amorphous In-Ga-Zn-O (In:Ga:Zn = 2:1:1), O atom (bonded to 1 In, 1 Ga and 1 Zn; 3.82 Å from the defect) at interstitial H (charge -1; as a hydroxyl; nearest metals In at 2.6 Å, In at 2.6 Å, Ga at 2.6 Å, In at 3.0 Å and In at 3.1 Å) by LAK on r2SCAN geometries (remark: such values missed their lab check; a learned potential made the glass; it may ionize in a larger cell; metals trap two of the electrons, and in HSE06 such forms are almost never as stable as charge +1; includes a lasting rearrangement of the glass) -> ¹⁷O C_Q 5.08 MHz
neon–chlorine neutral-atom pair in isolation, lowest electronic state found, classical scattering, repulsive part of the potential, vs. center-of-mass energy by scalar-relativistic MP2 (remark: not checked against measurements) -> momentum-transport cross section for collisions at 100 eV 2.31 Å², momentum-transport cross section for collisions at 300 eV 1.31 Å²
SiC in P63mc, double-layer Shockley stacking fault (6,2) on the (0001) basal plane, 4H, Zhdanov symbol counted toward the Si-face, out-of-plane strain ε⊥ = +3% (tensile), enthalpy at the corresponding fixed stress, one fault per 52 Å by HSE06 on r2SCAN geometries (remark: not checked against measurements) -> calculated band gap reduction 0.569 eV, ΔEv relative to the perfect crystal 0.025 eV, ΔEc relative to the perfect crystal (positive = higher in energy) -0.545 eV, calculated band gap of the unfaulted crystal 2.943 eV
clean Si(001)-(2×1), reaction C2H4(g) → C2H4* (addition to dangling bonds; one C atom bonds to each site) at neighbouring atoms of two dimers in one row (bare Si and bare Si), surface cell area 2.36 nm² by RPBE//r2SCAN+rVV10 (remark: r2SCAN+rVV10 missed its lab check on barriers; a state with two lone dangling bonds may have a lower, spin-polarized form) -> energy barrier measured from the adsorbed state 0.09 eV, ΔE‡ measured from the infinitely separated reactants -0.08 eV, reverse barrier height Eb,rev 1.23 eV
*PH3 → *PH2 + *H on CoSi2(111) (Si-terminated) by rev-vdW-DF2 (remark: this method missed its lab check) -> activation barrier relative to the adsorbed reactant 0.90 eV, saddle-point energy with respect to the gaseous reactant -0.36 eV
H_ad on acac/Rh(111) with an acac areal density of 2.5 nm⁻², 1.57 nm² cell, acac: acetylacetonate by r2SCAN+rVV10//rev-vdW-DF2 (remark: the same calculation in rev-vdW-DF2 missed its lab check on clean surfaces; the slab's lower magnetic state isn't used; the clean surface's cell may differ in width) -> weakening of adsorption relative to the clean surface (positive if weaker) 0.27 eV
Al0.67Sc0.33N with 2.08% cation-site Y doping in the layered-hexagonal (h-BN-type) phase, layers held planar, zero external stress, random alloy modelled by one Al31Sc16YN48 SQS by r²SCAN (remark: the same calculation in HSE06 missed its lab check) -> calculated band-gap energy (counting any defect levels) 1.8 eV
gaseous MoO2(NMe2)2, name: bis(dimethylamido)dioxomolybdenum by ωB97X-D3(BJ) -> Mo Hirshfeld charge 0.90 e, Hirshfeld charge on each O atom -0.39 e, net Hirshfeld charge of each dimethylamido group -0.06 e